Computed values

## gaseous RuMe(CO)⁻, triplet, anion of: carbonyl(methyl)ruthenium
r2SCAN-D4//ωB97X-D3(BJ) results
remark: a ground state's spin is unsure
relative electronic energy of the singlet (triplet = 0): 0.03 eV

## electron-impact ion-pair formation from gas-phase SiHFClBr giving SiHClBr⁺ and F⁻
PBE0-D3(BJ)//ωB97X-D3(BJ) results
remark: not checked against measurements
minimum energy thermochemically required for the reaction at 0 K: 10.88 eV

## gas-phase reaction MoOF4 + Si(OH)(OSiH3)3 → MoO(OSi(OSiH3)3)F3 + HF, second reactant: a molecular model of a lone silanol; surface modeled: silica
transition-state theory with Eckart tunneling on r2SCAN-D4//ωB97X-D3(BJ) results
remark: not checked against measurements
log10 k_HPL at 100 °C (k in cm³/molecule/s): -17.2
log10 k_HPL at 200 °C (k in cm³/molecule/s): -17.0
log10 k_HPL at 300 °C (k in cm³/molecule/s): -16.9
log10 k_HPL at 400 °C (k in cm³/molecule/s): -16.8

## bare Cu(111) surface, Si atom (in Br3Si; bonded to 3 Br, and to 3 Cu of the surface) of reacted SiBr4 (split into Br3Si (on Cu) and Br (on Cu)), surface coverage 1.14 nm⁻²
r2SCAN ΔSCF on r2SCAN+rVV10 geometries results
remark: not checked against measurements; other products may be lower
ΔBE(Si 2p3/2) vs. Si bonded to 4 Br in gas-phase SiBr4, after adding the work function Φ of the adsorbate-free surface: -3.47 eV
initial-state Si 2p3/2 binding energy shift (vs. Si bound to 4 Br in gaseous SiBr4, work function of the adsorbate-free surface added): -0.80 eV
core-hole screening part of ΔEB(Si 2p3/2) relative to Si coordinated by 4 Br in SiBr4(g), with the adsorbate-free work function Φ added: -2.67 eV

## the gas-phase dissociative ionization e⁻ + Ir(NH2)3 → Ir(NH2)2⁺ + NH2 + 2 e⁻
PBE0-D3(BJ)//ωB97X-D3(BJ) results
remark: not checked against measurements; a ground state's spin is unsure
minimum energy thermochemically required for the reaction at 0 K: 11.33 eV

## wurtzite AlN with Zn on 8.33% of the cation sites and Ti on 8.33% of the cation sites, (0001) film at +1% biaxial strain, one quasi-random Al40Zn4Ti4N48 cell, single domain
LDA results
remark: the same calculation in r2SCAN+rVV10 missed its lab check
effective thin-film piezoelectric coefficient d33,f (substrate-clamped, along the surface normal): 7.62 pm/V

## zinc blende Ga0.75Sc0.25N with Gd on 16.7% of the cation sites, stress-free, one quasi-random Ga28Sc12Gd8N48 cell
r2SCAN+rVV10 results
remark: not checked against measurements
relative energy with respect to the wurtzite phase: 73.4 meV per formula unit

## hydroxylated monoclinic HfO2(-111), with 2.3 terminal OH and 2.3 bridging OH per nm², C atom (bonded to O and 2 C, and to O of the surface) of intact adsorbed acetone, coverage 0.76 per nm²
PBEsol ΔSCF on r2SCAN+rVV10 geometries results
remark: not checked against measurements; a bond of the surface opens
core-level C 1s binding-energy shift (relative to C bonded to O and 2 C in gaseous acetone): -0.55 eV

## amorphous hydrogenated silicon carbonitride (a-SiCN:H) containing 39 at.% hydrogen (Si36N22C28H54 model), reaction Si-H + HBr → Si-Br + H2 of one molecule with one Si-H bond, at one 1.5 Å Si–H bond selected for a low transition-state energy, attacked Si coordinated by 1 H, 1 N and 2 C, leaving H by 1 Si
r2SCAN on r2SCAN+rVV10 geometries results
remark: not checked against measurements; the glass is a bond-switching model
energy of the unreacted molecule adjacent to the bond vs. the isolated molecule and guest-free glass: -0.08 eV

## clean silver (111) surface, ordered monolayer of the carboxylic acid C19H38O2 (R-COOH → RCOO* + ½ H2, R = octadecyl), areal density 4.63 nm⁻², 1-molecule supercell
BEEF-vdW on rev-vdW-DF2 geometries results
remark: not checked against measurements
grafting energy per molecule from the vapour onto the ungrafted surface (favourable when negative): -1.14 eV
surface work function prior to functionalisation: 4.64 eV

## amorphous InGaZnO_x (In/Ga/Zn molar ratio 1/4/1), O atom (neighbours Zn at 1.84 Å (which has 4 O), Ga at 1.92 Å (5 O), Ga at 1.93 Å (5 O); 2.4 Å from the defect) at interstitial H (charge -1; as H on metal; nearest metals Ga at 1.6 Å, Ga at 2.5 Å, In at 2.7 Å, Ga at 2.9 Å and Ga at 3.4 Å)
HSE06 ΔSCF on r2SCAN geometries results
remark: not checked against measurements; a learned potential made the glass; usually not the lowest form at this charge; without the cell's charged background, about 0.2 eV higher per unit of positive charge
oxygen 1s core-level binding energy minus its mean value in the film without defects: -0.77 eV

## the reaction MoO2I* → MoOI* + O* on Mo(321)
optB88-vdW//rev-vdW-DF2 results
remark: this method puts whole depositions too far uphill
energy change of the surface reaction, each species adsorbed on its own: -0.77 eV